[HSE06] CsOsF6 [R-3], -3% uniaxial strain along [1-100] (remark: doubtful: two programs disagree under PBEsol): smallest first-neighbour distance of cesium = 3.096 Å, longest Cs–neighbour distance in the first coordination sphere = 3.414 Å
[HSE06] monoclinic Cs2Al2P2S [#12]: smallest first-neighbour distance of cesium = 3.377 Å, longest Cs–neighbour distance in the first coordination sphere = 3.377 Å